Calculated properties

According to DFT (r2SCAN), the point defect Mo(Zn) in B4 ZnO (1-in-18 replacement) (remark: doubtful) has a total magnetic moment per cell of 2 μB.
According to r²SCAN+rVV10, ordered Zn0.5Cd0.5Sn0.5Ge0.5As2 in P1, triclinic has a calculated band-gap energy of 0.21 eV.
According to PET-MAD-S 1.6 (machine-learned potential), CsRbH2Cl4 in I422 has an elastic stiffness constant C44 of 6.40 GPa, a Voigt-Reuss-Hill Poisson ratio ν_VRH of 0.302, a longitudinal sound velocity vl (polycrystalline) of 2.919 km/s, a speed of sound (shear waves, polycrystal) of 1.553 km/s and a Debye temperature from elastic constants of 169.5 K.
According to MACE-MPA-0 (machine-learned potential), the (11-20) Co3 Cu4 surface in R3m, rhombohedral (slab thickness = 6.2 Å) has a surface energy per unit area of 1.89 J m-2.